{"formula": "hydroxylated (-111) surface of monoclinic HfO2 (2.3 terminal OH/nm², 2.3 bridging OH/nm², 2.3 H2O/nm²)", "case": "Cl atom (bonded to Hf, and to Hf of the surface) of intact adsorbed HfCl4, coverage 0.76 per nm²", "xc": "r²SCAN ΔSCF on r²SCAN+rVV10 geometries", "remark": "not checked against measurements; a bond of the surface opens", "core-level Cl 2p3/2 binding-energy shift (relative to Cl bonded to Hf in gaseous HfCl4) [eV]": -2.15, "initial-state part of the Cl 2p3/2 shift (relative to Cl bonded to Hf in gaseous HfCl4) [eV]": -0.88, "final-state (screening) part of the Cl 2p3/2 shift (relative to Cl bonded to Hf in gaseous HfCl4) [eV]": -1.27}